Simulation summary

[r2SCAN+rVV10] hexagonal aluminum monoselenide [P6_3/mmc, No. 194]: shear modulus = 18 GPa, Young's modulus = 46 GPa
[r2SCAN+rVV10] orthorhombic BaMg2S3 [Immm, No. 71]: calculated least direct gap = 2.70 eV